## diamond(110)/NbCr2 interface
r2SCAN with HSE06 band edges results
remark: this method failed its lab check
Schottky barrier to the conduction band: 4.15 eV
Schottky barrier to the valence band: 1.14 eV

## FeNi3(110) (Pm-3m)/CaPtO3(110) (Cmcm) interface
r2SCAN+rVV10 results
shortest interfacial contact distance: 1.82 Å
interface dipole potential: -1.15 eV

## In0.75Al0.25As0.625P0.375/InP on InP(110)
HSE06+SOC results
conduction-band edge of the second layer above that of the first layer: -0.057 eV
valence-band edge of the first layer above that of the second layer: 0.202 eV
computed Eg(first layer): 1.239 eV
computed Eg(second layer): 1.384 eV

## PbTi3O7(001) (P21/m) on top of MoS2(0001) (P63/mmc)
r2SCAN+rVV10 with HSE06 band edges results
valence-band edge of the film above that of the substrate: -0.63 eV
conduction-band edge of the film above that of the substrate: 1.21 eV

## AlPO4(10-10) (P3121) on top of SnNb2O6(100) (C2/c)
r2SCAN+rVV10 with HSE06 band edges results
valence-band edge of the film above that of the substrate: -6.28 eV
conduction-band edge of the film above that of the substrate: -0.92 eV

## Pb(111) on a NaCl(110) substrate
r2SCAN+rVV10 with HSE06 band edges results
Schottky barrier to the conduction band: 2.76 eV

## interface between CdTi and ZrO2
r2SCAN results
remark: a learned potential made the glass
Φm of the separated electrode: 3.485 eV
unrelaxed work of separation: 2.275 J/m^2

## Fm-3m K2SnCl6(111) on R-3m RbTmS2(0001)
r2SCAN+rVV10 results
work of separation per unit area: 0.26 J/m^2
shortest interfacial contact distance: 3.34 Å
interface dipole potential: 2.66 eV

## AlGaN2(0001)/NbAu2 interface
r2SCAN results
interface energy per unit area: 1.51 J/m^2

## Pnma Ni2Si(101) on Pnma GeS(100)
r2SCAN+rVV10 results
remark: this method failed a lab check: work of separation
work of separation per unit area: 1.50 J/m^2

## AlN(000-1)/ZrCr2 interface
r2SCAN with HSE06 band edges results
remark: this method failed its lab check
Schottky barrier to the conduction band: 1.23 eV
Schottky barrier to the valence band: 4.38 eV

## amorphous Al2O3 on Ge7Sn
r2SCAN with hybrid band edges results
remark: a learned potential made the glass; this method failed its lab check
conduction-band edge of the insulator above that of the semiconductor: 3.149 eV
valence-band edge of the semiconductor above that of the insulator: 4.082 eV

## Cu3Au(111)/ML GaS
r2SCAN+rVV10 with HSE06 band edges results
remark: this method failed a lab check: a barrier's change between two contacts, against spectra
Schottky barrier to the conduction band: 0.577 eV
Schottky barrier to the valence band: 2.698 eV

## Tl(10-10) (P63/mmc)/Cu2WS4(001) (I-42m)
r2SCAN+rVV10 with HSE06 band edges results
remark: this method failed a lab check: a barrier's change between two metals on one substrate
Schottky barrier to the conduction band: 0.30 eV
Schottky barrier to the valence band: 2.01 eV

## Sr(111) on a ScN(001) substrate
r2SCAN+rVV10 results
interfacial distance: 2.78 Å

## GaAs(001)/YAs interface
r2SCAN with HSE06 band edges results
remark: this method failed a lab check: a barrier's change between two contacts on one III–V crystal; this method failed a lab check: a barrier's change between two nitrides or other such compounds on Si or Ge
Schottky barrier to the conduction band: 1.10 eV
Schottky barrier to the valence band: 0.12 eV

## P63mc ZnO(10-10) on 6H SiC(0001)B
r2SCAN+rVV10 with dielectric-dependent hybrid r2SCAN band edges results
remark: this method missed its lab check
conduction-band edge of the film above that of the substrate: -2.64 eV

## PbSe(111) (Fm-3m) on top of Mg4Nb2O9(0001) (P-3c1)
r2SCAN+rVV10 with HSE06 band edges results
valence-band edge of the film above that of the substrate: 3.64 eV

## TaNi2(001) (I4/mmm)/TaSi2(10-10) (P6422) interface
r2SCAN+rVV10 results
work of separation per unit area: 4.63 J/m^2
shortest interfacial contact distance: 2.10 Å
contact potential difference: 0.71 eV

## Cu(110) (Fm-3m)/SrGd2O4(001) (Pnma)
r2SCAN+rVV10 with HSE06 band edges results
remark: this method failed a lab check: a barrier's change between two metals on one substrate; 4f levels left out
Schottky barrier to the conduction band: 1.71 eV
Schottky barrier to the valence band: 3.37 eV

## Pt(111) on a rutile-structured GeO2(101) substrate
r2SCAN+rVV10 results
interfacial distance: 1.88 Å

## amorphous-SiO2/mostly crystalline HfO2 interface with an oxide layer of Ca and Ga in a 50:50 ratio
r2SCAN with HSE06's opening results
remark: a learned potential made the glass
computed slab band gap: 4.851 eV

## AlF3(11-20) (R-3c)/NiAl(110) (Pm-3m) interface
r2SCAN+rVV10 results
remark: this method missed its lab check
film-normal component of the film material's bulk static dielectric tensor: 4.74
high-frequency relative permittivity ε∞ of the film's bulk crystal along the interface normal: 1.98

## BN(0001) (P63/mmc) on top of IrF3(0001) (R-3c)
r2SCAN+rVV10 with HSE06 band edges results
valence-band edge of the film above that of the substrate: -0.59 eV
conduction-band edge of the film above that of the substrate: 1.69 eV